We ran HISS on V_P^× (next to 1 Nb and 5 Ta) in Ta4NbWP6 (Imm2) (36-atom simulation cell) and found that its density of states within about 0.4 eV of the Fermi level is 0.273 states/eV per atom.
When Sn_In (14-fold site) in Ca4MgIn3 (R-3m) (substitution level 1/12) is calculated with HSEsol, the density of states within about 0.4 eV of the Fermi level is 0.356 states/eV per atom.
We ran r²SCAN on Ge substituting for Cu (site 2 of 2) in Cu3AsSe4 (I-42m) (1 in 12) and found that its density of states within about 0.4 eV of the Fermi level is 0.403 states/eV per atom.
When HfCo4As2 (P42/mnm) is calculated with r²SCAN, the density of states within about 0.4 eV of the Fermi level is 0.620 states/eV per atom, the spin polarisation near the Fermi level is -48.78 % and the largest spin moment on one atom is 1.570 μB.